| formula | space group | case | method | remark | result | expt. |
|---|---|---|---|---|---|---|
| TaPI | P3m1 | - | PBE+D3(BJ) | doubtful | electronic density of states near the Fermi level (within about 0.4 eV) 0.507 states/eV per atom | - |
| MgLa6Si | P4/mmm | - | PET-OMAD-S (machine-learned potential) | - | V/N 29.5 Å³ per atom | - |
| Al2 As4 B1 Ga1 | P-42m | +2.4% biaxial strain in the (001) plane | GFN1-xTB (tight binding) | - | energy difference ΔE with respect to the unstrained lattice 7.132 meV atom⁻¹; average in-plane stress (tensile positive) 2.320 GPa | - |
| Al2 Lu1 O6 Y1 | P3m1 | - | DFT-PBEsol | - | volumetric mass density 5.922 g/cc; mean nearest-neighbor separation 1.948 angstrom; cell parameter a 3.278 angstrom; c-axis lattice parameter 12.47 angstrom; mean Al-site bond distance (CN = 7) 2.320 angstrom | - |
| Al2 O7 Sc1 Ta1 | Cmmm | - | DFT-PBE | - | formation energy -2.72 eV per atom | - |
| Ca1 O4 S1 | F-43m | - | revPBE | - | theoretical smallest valence-to-conduction band gap at the same k-point 5.353 eV | - |
| CuPt-type CuGaS2 | - | - | PBEsol+D3 | - | theoretical band-gap energy 0.34 eV | CuGaS2 (chalcopyrite, I-42d): band gap = 2.43 eV (direct) |
| ZnSiO3 | Ibam | +1.5% uniaxial strain along [100], other dimensions held | DFT-r2SCAN | - | CBM effective mass 0.47 m_0 | - |
| O8 Si3 Sn1 | C2 | - | SevenNet-l3i5+D3(BJ) (machine-learned potential) | - | formation energy -2.43 eV per atom | - |
| B2 Ga2 P1 Sb3 | R3m | - | DFT-PBEsol | - | electronic density of states near the Fermi level (within about 0.2 eV) 0.103 states/eV per atom | - |
| PbSiAs2 | R3m | +1.5% biaxial strain in the (0001) plane, other dimensions held | MACE-MPA-0+D3(BJ) (machine-learned potential) | - | energy difference ΔE with respect to the unstrained lattice 1.842 meV atom⁻¹; average in-plane stress (tensile positive) 0.701 GPa | - |
| In2GaAlAs4 | R3m | -2.25% uniaxial strain along [0001] | DFT (LDA) | - | cell parameter a 4.149 angstrom; c-axis lattice parameter 39.55 angstrom; volumetric mass density 5.289 g/cc; mean nearest-neighbor separation 2.478 angstrom; minimum first-shell distance around Al 2.423 angstrom; longest center-to-vertex distance in the Al coordination polyhedron 2.491 angstrom | - |